Calculated properties

r2SCAN ΔSCF on r2SCAN+rVV10 geometries gives an O atom (bonded to C, and to Zn of the surface) of intact adsorbed dicobalt hexacarbonyl tert-butylacetylene on bare a-InGaZnO4 surface (at a coverage of 0.86/nm²) (remark: not checked against measurements; one small patch, and a learned potential made the glass) a core-level O 1s binding-energy shift (relative to O bonded to C in gaseous CCTBA) of 0.09 eV, an initial-state part of the O 1s shift (relative to O bonded to C in gaseous CCTBA) of 1.22 eV and a final-state (screening) part of the O 1s shift (relative to O bonded to C in gaseous CCTBA) of -1.13 eV. transition-state theory on r2SCAN+rVV10 gives the etch step (*O)SiF3 + CH3F(g) → *OCH3 + SiF4(g) (CH3F breaking the last Si-O back bond; once the site has reacted with 2 HF) on OH-functionalized amorphous SiO2 at 4.1 OH/nm² (scission of the 1.60 Å bond at the Si with starting bonds Si-F 1.56, 1.57, 1.57 Å and Si-O 1.60 Å, in-plane cell area 1.45 nm²) (remark: this method missed its lab check on barriers; one patch of a glass that a learned potential made; one site of one small amorphous model; the surface is metastable, as it has a lower form) a common logarithm of the rate in s⁻¹ per empty site for crossing the barrier from the gas at 1 Torr and 25 °C of -28.8, a common logarithm of the rate in s⁻¹ per empty site for crossing the barrier from the gas at 1 Torr and 250 °C of -15.7, a common logarithm of the rate in s⁻¹ per empty site for crossing the barrier from the gas at 1 Torr and 600 °C of -8.6, a log10 k (k in s⁻¹, reaction from the adsorbed state, 25 °C) of -25.0, a log10 k (k in s⁻¹, reaction from the adsorbed state, 250 °C) of -9.5 and a log10 k (k in s⁻¹, reaction from the adsorbed state, 600 °C) of -1.2.